First-principles data

- KAcSnS4 (P21/m): r²SCAN+rVV10 shifted to the HSE06 gap static index of refraction (electronic only) 2.18, high-frequency relative permittivity 4.74, index of refraction at 589 nm 2.27, optical birefringence (λ → ∞) 0.080, birefringence (λ = 589 nm) 0.095, Abbe coefficient 17
- CCaK2O8Si2 (P6_322, No. 182): r²SCAN shifted to the HSE06 gap static index of refraction (electronic only) 1.56, high-frequency relative permittivity 2.43, index of refraction at 589 nm 1.57, optical birefringence (λ → ∞) 0.042, birefringence (λ = 589 nm) 0.044, Abbe coefficient 73